crystal & space group & case & functional & result \\
\hline
W2SnMoSe4Te4 & Cm & -1% biaxial strain in the (100) plane & rev-vdW-DF2 & first-shell Mo bond distance (max.) 2.944 angstrom; relative change in the (100) interplanar spacing 0.719 % \\
Mo-Ag compound Mo$_{7}$Ag & C2/m & -1% equibiaxial strain in (001) & DFT-PBEsol & first-shell Mo bond distance (max.) 3.249 angstrom; relative change in the (001) interplanar spacing 0.971 % \\
W-Mo compound WMo & Cmmm & -4.5% equibiaxial strain in (001) & DFT-PBEsol & first-shell Mo bond distance (max.) 2.757 angstrom; relative change in the (001) interplanar spacing 4.056 % \\
W$_{2}$Mo$_{2}$SeTe$_{7}$ & Pm & +1% equibiaxial strain in (001) & PBE+D3(BJ) & first-shell Mo bond distance (max.) 2.874 angstrom; relative change in the (001) interplanar spacing -1.327 % \\
TaMo & Cmmm & +2.25% biaxial strain in the (100) plane & DFT-PBE & first-shell Mo bond distance (max.) 2.863 angstrom; relative change in the (100) interplanar spacing -1.863 % \\
Mo-Al compound Mo$_{3}$Al$_{8}$ & C2/m & uniaxial strain ∥ [010]: -1% & DFT (r2SCAN) & first-shell Mo bond distance (max.) 2.995 angstrom; mean lateral strain ε$_{lat}$ 0.300 % \\
WMo3Te8 & Pmm2 & -0.8% biaxial strain in the (010) plane & rev-vdW-DF2 & first-shell Mo bond distance (max.) 2.729 angstrom; relative change in the (010) interplanar spacing 0.404 % \\
WMo$_{3}$S$_{6}$Se$_{2}$ & Cm & under 3 GPa & r2SCAN+D3(BJ) & first-shell Mo bond distance (max.) 2.511 angstrom; relative change in volume ΔV/V$_{0}$ -5.028 % \\
manganese molybdenum oxide MnMoO$_{4}$ & Cmmm & +0.5% equibiaxial strain in (010) & DFT (LDA) & first-shell Mo bond distance (max.) 1.980 angstrom; relative change in the (010) interplanar spacing -0.196 % \\
orthorhombic MoGe$_{2}$ & - & uniaxial strain ∥ [100]: +1.2% & DFT-PBEsol & first-shell Mo bond distance (max.) 2.860 angstrom; mean lateral strain ε$_{lat}$ -0.285 % \\